DFT results

rev-vdW-DF2 predicts that OsOBr2 (Immm) has a density of states within about 0.4 eV of the Fermi level of 0.290 states/eV per atom.
optB88-vdW predicts that ZnPt5As (No. 123) has a density of states within about 0.4 eV of the Fermi level of 0.472 states/eV per atom.
r2SCAN gives RhHf5Sb2 (No. 140) a density of states within about 0.4 eV of the Fermi level of 0.893 states/eV per atom.
LDA predicts that indium substituting for tin (next to 1 S, 3 Se and 2 Te) in Sn2SSe2Te (No. 44) (1 out of 12) has a density of states within about 0.4 eV of the Fermi level of 0.234 states/eV per atom.
HSE06 predicts that arsenic substituting for silicon (site 5 of 8) in GeSi8C (No. 44) (1 out of 40) has a density of states within about 0.4 eV of the Fermi level of 0.108 states/eV per atom.
optB86b-vdW gives gold substituting for palladium (site 1 of 2) in Pd3Hf5 (No. 123) (1 out of 12) (remark: doubtful: the average over energy may be far from the value at the Fermi level itself, and can even change the other way) a density of states within about 0.4 eV of the Fermi level of 0.795 states/eV per atom.
r2SCAN gives Ni3Pt3Fe2 (No. 98) a density of states within about 0.4 eV of the Fermi level of 0.634 states/eV per atom, a spin polarisation near the Fermi level of -57.55 % and a largest spin moment on one atom of 3.426 μB.
r2SCAN predicts that bismuth substituting for antimony in Rh5Sr2Sb4 (No. 69) (1 out of 12) has a density of states within about 0.4 eV of the Fermi level of 0.520 states/eV per atom.
HSE06 predicts that a neutral hydrogen interstitial in NbHf4C2N3 (No. 107) (50 atoms/cell) has a density of states within about 0.4 eV of the Fermi level of 0.235 states/eV per atom.
PBEsol gives magnesium substituting for calcium in Al3PtCa2 (No. 166) (12.5% Mg doping) a density of states within about 0.4 eV of the Fermi level of 0.450 states/eV per atom.
BEEF-vdW gives In2NbHf5 (No. 12) a density of states within about 0.4 eV of the Fermi level of 0.930 states/eV per atom.
r2SCAN+SOC gives neutral interstitial calcium in Au6La5Ca (No. 12) (24 atoms/cell) a density of states within about 0.4 eV of the Fermi level of 0.739 states/eV per atom.
SOGGA predicts that a neutral Pd-on-Te antisite (5-fold site) in LaPd6Te2 (Cm) (36-atom cell) has a density of states within about 0.4 eV of the Fermi level of 0.547 states/eV per atom.
PBEsol predicts that a neutral vacancy on the scandium sublattice (8-fold site) in Sc3Mg5 (No. 65) (32 atoms/cell) has a density of states within about 0.4 eV of the Fermi level of 0.929 states/eV per atom.
rVV10 predicts that VWS2Se2 (No. 1) has a density of states within about 0.4 eV of the Fermi level of 0.575 states/eV per atom.
HSE12s predicts that a neutral vacancy on the gold sublattice in Ga3AuNi4 (No. 123) (32 atoms/cell) has a density of states within about 0.4 eV of the Fermi level of 0.359 states/eV per atom.
PBEsol predicts that a neutral titanium antisite on the tantalum site in Ta3Ti2Ge3 (No. 193) (32 atoms/cell) (remark: doubtful: the cells may differ in a second way, such as a distortion that only some of them made, so their differences needn't come from the stated change) has a density of states within about 0.4 eV of the Fermi level of 0.707 states/eV per atom.
PBEsol gives germanium substituting for gallium (site 1 of 2) in Al2Ga2SrBa (No. 99) (1 out of 8) a density of states within about 0.4 eV of the Fermi level of 0.398 states/eV per atom.
r2SCAN+D3(BJ) gives scandium substituting for niobium in 2H-NbS2 (No. 194) (25% Sc doping) a density of states within about 0.4 eV of the Fermi level of 0.671 states/eV per atom.
SOGGA predicts that Hf2ZrNbN4 (I-4m2) has a density of states within about 0.4 eV of the Fermi level of 0.374 states/eV per atom.
r2SCAN+SOC predicts that PdPt2RhSc4 (No. 166) has a density of states within about 0.4 eV of the Fermi level of 0.557 states/eV per atom.
BEEF-vdW predicts that Au substituting for Cu (site 2 of 3) in AgCu5 (Cmmm) (1 in 30) has a density of states within about 0.4 eV of the Fermi level of 0.285 states/eV per atom.
TASK gives F substituting for N (site 1 of 2) in Ta2N (P-31m) (1 in 9) a density of states within about 0.4 eV of the Fermi level of 0.382 states/eV per atom.
PBEsol predicts that Hf5CdSi4 (P1) (close pair) has a density of states within about 0.4 eV of the Fermi level of 0.503 states/eV per atom.